First-principles data

compound	system	method	remark	quadrupole coupling C_Q of ⁶⁷Zn [MHz]
amorphous Ga-Zn-O with Ga:Zn = 1:2	Zn atom (bonded to 4 O at 1.84 to 2.01 Å), no defects, quench #7	LAK on r2SCAN geometries	such values missed their lab check; a learned potential made the glass	21.2